a-Ge37Se46Te17
functional: r2SCAN with HSE06's shift
remark: a learned potential made the glass
n at 1550 nm: 3.147

amorphous As23Sb6Te71
functional: HSE06 hybrid DFT
remark: a learned potential made the glass
calculated band gap excluding tail states: 1.228 eV

a-C82Si18 (density 2.303 g/cm³)
functional: r2SCAN+rVV10
remark: a learned potential made the glass
Cahill-Pohl lower limit to the thermal conductivity at 300 K: 1.6 W/(m·K)
Cahill–Pohl κ_min in the high-temperature limit: 2.6 W/(m·K)
longitudinal sound velocity vl: 10.5 km/s
transverse acoustic velocity: 6.16 km/s

a-Ge39As7Te30Se24
functional: r2SCAN with HSE06's shift
remark: a learned potential made the glass
n at 1550 nm: 3.735

amorphous Ge9Se83S8
functional: r2SCAN+rVV10
remark: a learned potential made the glass
specific heat capacity in the harmonic approximation at 100 K: 0.231 J/g·K
specific heat capacity in the harmonic approximation at 150 K: 0.274 J/g·K
specific heat capacity in the harmonic approximation at 200 K: 0.296 J/g·K
specific heat capacity in the harmonic approximation at 250 K: 0.308 J/g·K
specific heat capacity in the harmonic approximation at 300 K: 0.316 J/g·K
specific heat capacity in the harmonic approximation at 400 K: 0.323 J/g·K

Co87Zr13 amorphous alloy
functional: r2SCAN meta-GGA
remark: a learned potential made the glass; some cells are partly ordered
specific heat capacity in the harmonic approximation at 500 K: 0.385 J/g·K
specific heat capacity in the harmonic approximation at 600 K: 0.388 J/g·K

W63Ir37 amorphous alloy
functional: r2SCAN meta-GGA
remark: a learned potential made the glass; some cells are partly ordered
specific heat capacity in the harmonic approximation at 100 K: 0.0970 J/g·K
specific heat capacity in the harmonic approximation at 150 K: 0.115 J/g·K
specific heat capacity in the harmonic approximation at 200 K: 0.122 J/g·K
specific heat capacity in the harmonic approximation at 250 K: 0.126 J/g·K
specific heat capacity in the harmonic approximation at 300 K: 0.128 J/g·K
specific heat capacity in the harmonic approximation at 400 K: 0.130 J/g·K

a-C54H37Si9 (density 2.378 g/cm³)
functional: r2SCAN+rVV10
remark: a learned potential made the glass
elastic modulus: 221.368 GPa
average coordination number: 3.724
average bond length: 1.639 Å
E_form: 0.258 eV atom⁻¹
pressure P: 15.247 GPa

a-SiO0.364N1.091
functional: r2SCAN+rVV10
remark: a learned potential made the glass
high-frequency dielectric constant: 3.65
static relative permittivity: 7.38

amorphous In2O3, Ge on In's site, mean over sites
functional: HSE06 hybrid DFT
remark: this method failed its lab check; a learned potential made the glass; only 2 of 6 sites gave a value
(-1/+1) charge transition level above the VBM: 2.91 eV
(-1/+1) charge transition level below the CBM: -0.85 eV

a-Si0.66Ca0.21Y0.13O1.07N0.437
functional: r2SCAN+rVV10
remark: a learned potential made the glass
high-frequency dielectric constant: 3.13
static relative permittivity: 9.79

a-Ge33S67
functional: r2SCAN+rVV10
remark: a learned potential made the glass
specific heat capacity in the harmonic approximation at 500 K: 0.523 J/g·K
specific heat capacity in the harmonic approximation at 600 K: 0.530 J/g·K

amorphous Ni54Ti27Mo19
functional: r2SCAN meta-GGA
remark: a learned potential made the glass; this method failed its lab check
thermal conductivity κ at 100 K: 2.14 W/(m·K)
thermal conductivity κ at 150 K: 3.04 W/(m·K)
thermal conductivity κ at 200 K: 3.87 W/(m·K)
thermal conductivity κ at 250 K: 4.67 W/(m·K)
thermal conductivity κ at 400 K: 7.07 W/(m·K)
thermal conductivity κ at 500 K: 8.67 W/(m·K)

W57B31Mo12 amorphous alloy
functional: r2SCAN meta-GGA
remark: a learned potential made the glass
specific heat capacity in the harmonic approximation at 500 K: 0.194 J/g·K
specific heat capacity in the harmonic approximation at 600 K: 0.198 J/g·K

amorphous Al49Ca21Ge16Si14 oxide
functional: r2SCAN meta-GGA
remark: a learned potential made the glass
static relative permittivity: 8.311

amorphous 75SiO2–8.7Al2O3–16.3TiO2 (mol%)
functional: r2SCAN+rVV10
remark: a learned potential made the glass
dens.: 2.42 g/cm^3

amorphous 38.9Al2O3–54.2HfO2–6.9TiO2 (mol%)
functional: r2SCAN+rVV10
remark: a learned potential made the glass
specific heat capacity in the harmonic approximation at 500 K: 0.509 J/g·K
specific heat capacity in the harmonic approximation at 600 K: 0.532 J/g·K

a-Hf0.54Lu0.46O1.098N0.448
functional: r2SCAN with HSE06's shift
remark: a learned potential made the glass
calculated Tauc optical gap: 3.528 eV
n at 633 nm: 2.234

a-As40Ge30Se30
functional: r2SCAN+rVV10
remark: a learned potential made the glass
mean Born charge of As: -0.13 e
mean Born charge of Ge: 1.91 e
mean Born charge of Se: -1.73 e

a-As39Ge30Se31
functional: r2SCAN+rVV10
remark: a learned potential made the glass
dens.: 4.68 g/cm^3

amorphous Sb27Ge8Se57Te8
functional: r2SCAN+rVV10
remark: a learned potential made the glass
mean Born charge of Ge: 2.60 e
mean Born charge of Sb: 3.14 e
mean Born charge of Se: -1.84 e
mean Born charge of Te: -0.06 e

amorphous 63ZrO2–37ZnO (mol%)
functional: r2SCAN+rVV10
remark: a learned potential made the glass
specific heat capacity in the harmonic approximation at 500 K: 0.550 J/g·K
specific heat capacity in the harmonic approximation at 600 K: 0.567 J/g·K

a-As20In18Se62
functional: r2SCAN+rVV10
remark: a learned potential made the glass
mean Born charge of As: 2.04 e
mean Born charge of In: 3.14 e
mean Born charge of Se: -1.57 e

amorphous Ta65Al27Ti8 oxide
functional: r2SCAN+rVV10
remark: a learned potential made the glass; this method failed its lab check; its conductivities tend to be low
thermal conductivity at 600 K from Allen-Feldman theory: 0.876 W/(m·K)